Simulation summary

hafnon (hafnium(IV) silicate), vacancy–Si complex (V_O–Si_Hf), charge +1, spin 1/2, about Cs symmetry, nucleus: O with 1 Si at 1.63 Å and 2 Hf at 2.09 to 2.31 Å, 3.27 Å from the atom with the most spin, mean of 2 alike by r2SCAN on HSE06 geometries (remark: this charge is never the stable one; the sign means little, as η is near 1) → quadrupole coupling eQVzz/h of ¹⁷O -2.73 MHz
monoclinic zirconium(IV) oxide in P2_1/c, no. 14, O–Hf complex (O_i–Hf_Zr), charge +1, spin 1/2, about C1 symmetry, nucleus: O with 1 O at 1.37 Å, 2 Zr at 2.19 to 2.30 Å and 1 Hf at 2.36 Å, 1.37 Å from the atom with the most spin by r2SCAN on HSE06 geometries (remark: this charge is never the stable one) → quadrupole coupling eQVzz/h of ¹⁷O -15.3 MHz, net spin on the atom (in its Voronoi cell) 0.162 electrons